Crystal, Symmetry, Functional, Theoretical energy gap [eV]
Li4Br3Cl, Pm-3m, DFT (PBEsol), 5.27
AlGaInAs3, P3m1, HSE06@PBE, 0.90